Simulation summary

[PBEsol] trigonal ZnSnN₂ (P3m1, no. 156): density = 6.550 g/cm³, mean NN distance = 2.035 angstrom, unit-cell edge length a = 3.375 angstrom, lattice constant c = 5.452 angstrom, mean first-shell distance at the Sn site = 2.017 angstrom
[PBEsol] rhombohedral BiSe₃ (R3m, no. 160): density = 7.515 g/cm³, mean NN distance = 2.911 angstrom, unit-cell edge length a = 3.902 angstrom, lattice constant c = 22.41 angstrom, mean distance between the selenium site and the 6 closest atoms = 2.923 angstrom